Pd3Pt3Ag2 (C2/m) by DFT (PBEsol) (remark: doubtful) => alloy formation enthalpy from the Cmmm parent compounds Pd3Ag and Pt3Ag -8.138 meV per atom